Task: estimate the PBEsol on r2SCAN+rVV10 geometries result for a free-standing (010) film of 6 cation layers cut from monoclinic (P21/c) ZrO2 (with 2 × (O added as a peroxide) on each face per 27 Å² cell) (remark: not checked against measurements).
Answer: surface energy (mean of both faces, relative to the crystal and free O2 at 0 K) 1.19 J/m2, energy relative to the bulk monoclinic (P21/c) phase and free O2 at 0 K 332.6 meV per cation, energy change from the bare film (per O added as a peroxide, taking up O2, negative if favorable) -0.115 eV and magnitude of the difference between its faces' vacuum levels 0.01 eV

Q: What does PBEsol on r2SCAN+rVV10 geometries give for a substrate-free HfO2 film 5 cation layers thick, cut parallel to the (111) plane of the cubic Fm-3m crystal (at +3% biaxial strain, bare, held to its symmetry) (remark: not checked against measurements; keeps its phase only while its symmetry is held)?
A: The surface energy (mean of both faces, relative to the equally strained crystal) is 1.30 J/m2, the energy relative to the bulk monoclinic (P21/c) phase without strain is 636.8 meV per cation and the magnitude of the difference between its faces' vacuum levels is 0.00 eV.